Computed values

formula & system & theory & remark & result \\
\hline
SiO$_2$ glass & reaction Si-O + H2O → Si-OH + H-O of one molecule with one Si-O bond, at one 1.61 Å bond picked for a low transition state, with the attacked Si bonded to 4 O, and the leaving O to 2 Si at an angle of 132° to the bond & transition-state theory on r²SCAN+rVV10 & not checked against measurements; a learned potential made the glass; may be several orders of magnitude too high; a higher saddle may lie on the way; no tunnelling or back reaction & log10 of the rate constant in s⁻¹ (once the molecule is beside the bond, 25 °C) -1.3; log10 of the rate per bond in s⁻¹ (in equilibrium with the gas at 1 bar, 25 °C) -1.5 \\
gas-phase reaction Al(CH3)Cl2 → AlCl + CH3Cl & - & transition-state theory on r²SCAN-D4//PBE0-D3(BJ) with Lindemann falloff & the same calculation in ωB97M-V missed its lab check on main-group rates; the program warned about an electronic state & log10 of the rate constant in s⁻¹ (300 °C, in 100 Pa of N2) -24.0 \\
outward diffusion of O at the Nb(110) surface & 1.6 O atoms/nm², from its most stable site up to 2.15 Å deep to that on the surface & rev-vdW-DF2 + harmonic transition-state theory & - & log10 of the rate constant in s⁻¹ (200 °C) 9.8; log10 of the rate constant in s⁻¹ (300 °C) 10.4; log10 of the rate constant in s⁻¹ (400 °C) 10.7 \\
inward diffusion of O at the Al/Ir-terminated IrAl(110) surface & 2.0 O atoms/nm², from its most stable site up to 2.15 Å deep to that 2.15 to 4.3 Å deep & rev-vdW-DF2 + harmonic transition-state theory & not checked against measurements; a whole plane shifted sideways, so it may depend on the slab's size & log10 of the rate constant in s⁻¹ (200 °C) 4.5; log10 of the rate constant in s⁻¹ (300 °C) 6.0; log10 of the rate constant in s⁻¹ (400 °C) 7.0 \\
gas-phase reaction Al(N(CH3)2)Cl2 → AlHCl2 + CH3NCH2 & - & transition-state theory on ωB97M(2)//PBE0-D3(BJ) with Lindemann falloff & the same calculation in ωB97M-V missed its lab check on main-group rates; the saddle lies below the separated products & log10 of the rate constant in s⁻¹ (300 °C, in 100 Pa of N2) -2.1 \\
inward migration of nitrogen at the stepped (321) surface of molybdenum & 1.8 N atoms/nm², from its most stable site on the surface to that up to 2.15 Å deep & rev-vdW-DF2 + harmonic transition-state theory & - & log10 of the rate constant in s⁻¹ (200 °C) -12.2; log10 of the rate constant in s⁻¹ (300 °C) -7.9; log10 of the rate constant in s⁻¹ (400 °C) -4.8 \\
fluorine outdiffusion at the copper (111) surface & 2.0 F atoms/nm², from its most stable site up to 2.15 Å deep to that on the surface & BEEF-vdW + harmonic transition-state theory on rescaled rev-vdW-DF2 geometries and vibrations & not checked against measurements; almost no barrier, so only a formal rate & log10 of the rate constant in s⁻¹ (200 °C) 13.0; log10 of the rate constant in s⁻¹ (300 °C) 13.0; log10 of the rate constant in s⁻¹ (400 °C) 13.0 \\
inward diffusion of H at the Si-terminated PtSi(011) surface & axes b < a < c, 1.3 H atoms/nm², from its most stable site on the surface to that up to 2.37 Å deep, no tunneling & BEEF-vdW + harmonic transition-state theory on rescaled rev-vdW-DF2 geometries and vibrations & not checked against measurements; run without spin, though it may be magnetic & log10 of the rate constant in s⁻¹ (200 °C) -8.8; log10 of the rate constant in s⁻¹ (300 °C) -4.9; log10 of the rate constant in s⁻¹ (400 °C) -2.2 \\
inward O diffusion step at the CoAl(110) surface terminated by Al and Co & 1.5 O atoms/nm², from its most stable site up to 2.15 Å deep to that 2.15 to 4.3 Å deep & rev-vdW-DF2 + harmonic transition-state theory & not checked against measurements & log10 of the rate constant in s⁻¹ (200 °C) 5.0; log10 of the rate constant in s⁻¹ (300 °C) 6.4; log10 of the rate constant in s⁻¹ (400 °C) 7.4 \\
inward diffusion of O at the Ru/Si-terminated CsCl-type RuSi(110) surface & 1.4 O atoms/nm², from its most stable site on the surface to that up to 2.15 Å deep & BEEF-vdW + harmonic transition-state theory on rescaled rev-vdW-DF2 geometries and vibrations & not checked against measurements & log10 of the rate constant in s⁻¹ (200 °C) -23.7; log10 of the rate constant in s⁻¹ (300 °C) -17.4; log10 of the rate constant in s⁻¹ (400 °C) -12.9 \\
the gas-phase reaction Rh(cod)Cp → Rh(cyclo[CH2CH2CHCHCH2CHCHCH]) + CpH & cod: 1,5-cyclooctadiene & transition-state theory on ωB97M-V//PBE0-D3(BJ) with Lindemann falloff & this method missed its lab check on main-group rates; the saddle lies below the separated products; a ground state's spin is unsure & log10 of the rate constant in s⁻¹ (300 °C, in 100 Pa of N2) -20.1 \\
nitrogen outdiffusion at the iridium (111) surface & the most weakly bound atom of an adsorbed layer of 10.3 N atoms/nm² (6 per cell), with the others left on the surface, from its most stable site up to 2.15 Å deep to that on the surface & rev-vdW-DF2 + harmonic transition-state theory & not checked against measurements & log10 of the rate constant in s⁻¹ (200 °C) -6.9; log10 of the rate constant in s⁻¹ (300 °C) -3.4; log10 of the rate constant in s⁻¹ (400 °C) -0.9 \\